According to PET-OMat-S (machine-learned potential), Mn5Ru in P-62m has a C44 of 99.54 GPa, a νH of 0.304, a vL (polycrystal) of 6.265 km/s, a transverse elastic wave velocity in the polycrystal of 3.327 km/s and a θD from elastic constants of 494.4 K.
At the PBEsol+D3 level, Rb2CdGeSe4 in I-4 shows a V/N of 30.8 A^3/atom.
At the BEEF-vdW level, Ba2VO3H in Immm shows a V/N of 15.3 A^3/atom.
According to HSE, K6OSe2 in P-3m1 (strained +4.5% in shear between [1-100] and [0001]) has a strong optical absorption onset E_onset at 10 μm⁻¹ of 3.860 eV, a 589 nm reflectivity of 10.17 %, a refractive index at 589 nm of 1.936, an absorption index k at 589 nm of 0.000, a refractive index at 193 nm of 1.986 and an absorption index k at 193 nm of 1.513.
At the r²SCAN level, TiNbO4 in I-4m2 shows a ρ_calc of 4.571 g cm⁻³, a mean distance to the closest neighbouring atom of 1.997 Å, a unit-cell parameter a of 3.906 Å, a length of lattice vector c of 9.752 Å and an average Nb-site bond length (6 nearest neighbors) of 1.999 Å.
According to TASK, GeSe2 in I-42d (+2.4% (001) biaxial strain) has an electron effective mass m* of 0.88 m0.
At the r²SCAN level, Co5Ni7 in Cmmm shows a V/N of 10.6 A^3/atom.
According to GGA-PBEsol, V4Co4SiGe3 in P-43m has a ΔHf of -0.49 eV atom⁻¹.
At the SCAN level, HfTi2N3 in C2/m (+1% biaxial strain in the (010) plane, other dimensions held) shows an electronic density of states near the Fermi level (within about 0.4 eV) of 0.391 states/eV per atom.
According to GGA-PBEsol, Mg2BeCd3S6 in P3m1 has a C13 of 46.53 GPa, a C33 of 115.9 GPa, a C44 of 15.70 GPa, a νH of 0.376, a vL (polycrystal) of 4.838 km/s and a transverse elastic wave velocity in the polycrystal of 2.157 km/s.
According to DD-r2SCANH, TlZnSbBr6 in P312 (keeping the TlCdSbBr6 lattice) has a calculated energy band gap of 4.01 eV.
According to GGA-PBEsol, Sc5In4Sn in P4/mmm has a ΔHf of -0.52 eV atom⁻¹.
At the HSE level, Sr2In3GaO8 in R-3m shows a V/N of 14.4 A^3/atom.
At the HSE12 level, HfZr3Si8 in Cm (chemically ordered, Cm) shows a calculated energy band gap of 0.00 eV.
According to HSE, Mg2Ge5ZnO8 in P4mm has a calculated minimum direct band gap of 2.024 eV.
At the HSE level, SnZn6S7 in R3m shows a strong optical absorption onset E_onset at 10 μm⁻¹ of 3.535 eV, a 589 nm reflectivity of 19.37 %, a refractive index at 589 nm of 2.572, an absorption index k at 589 nm of 0.034, a refractive index at 193 nm of 2.990 and an absorption index k at 193 nm of 1.305.
According to r²SCAN, V11Mn in Immm has a θD from elastic constants of 328.4 K.
According to PET-MAD-S 1.6 (machine-learned potential), InTiPt6 in P4/mmm has a bulk modulus of 180 GPa.
At the r2SCAN+D4 level, C8H7BrO2 in P-1 (remark: doubtful) shows a hole effective mass mh* harmonically averaged over directions of 3.530 m0.
According to rVV10, CS2 in P4_2/mnm (+1.5% (001) biaxial strain) has a wavenumber of the lowest-lying optical phonon at the Brillouin zone centre (negative if imaginary) of 57.31 cm-1.
At the HSE level, Mg3Nb2O8 in C2/m (under uniaxial strain of -1% in the [100] direction) shows a strong optical absorption onset E_onset at 10 μm⁻¹ of 6.408 eV, a 589 nm reflectivity of 9.927 %, a refractive index at 589 nm of 1.920, an absorption index k at 589 nm of 0.000, a refractive index at 193 nm of 2.712 and an absorption index k at 193 nm of 0.156.
At the PET-MAD-S 1.6 (machine-learned potential) level, Ba2Ag3Se2S2 in I4/mmm shows a bulk modulus of 44 GPa.
At the HSE06+BSE level, BaPbZn2O2S2 in P3m1 shows a refractive index at λ = 589 nm from the Bethe–Salpeter equation of 2.666.
At the GGA-PBEsol level, MnMo5 in Cmmm (remark: not the ground state) shows an electronic density of states near the Fermi level (within about 0.2 eV) of 1.006 states/eV per atom, a spin polarization near EF of 33.91 %, an isotropic shear modulus μ (Hill approximation) of 111.0 GPa, a Hill Young's modulus EH of 285.9 GPa, a highest spin magnetic moment among all atomic sites of 1.330 μ_B and a νH of 0.288.
According to GGA-PBEsol, TaNbCo4 in P-6m2 has a ΔHf of -0.23 eV atom⁻¹.
At the r2SCAN+D3(BJ) level, C4Cl3CoO4Si in R3 shows an electron effective mass m* of 6.69 m0.
At the GLLB-SC level, Cd5ZnS3Te3 in Cm shows a calculated energy band gap of 1.38 eV.
At the r²SCAN level, PtNi3Si2 in P-6m2 shows an electronic density of states near the Fermi level (within about 0.2 eV) of 0.535 states/eV per atom.
According to DFT-LDA, Nb15Co in Cmmm (+1.6% uniaxial strain along [010]) has an electronic density of states near the Fermi level (within about 0.4 eV) of 1.178 states/eV per atom.
At the DFT-LDA level, CaFeCoC2 in I-4m2 shows a ΔHf of -0.27 eV atom⁻¹.
At the HSE level, baddeleyite-type TaNO (pressurized to 10 GPa) (remark: doubtful) shows a hole effective mass mh* harmonically averaged over directions of 1.242 m0.
At the GGA-PBEsol level, In2PAs in R-3m shows a wavenumber of the lowest-lying optical phonon at the Brillouin zone centre (negative if imaginary) of 28.57 cm-1.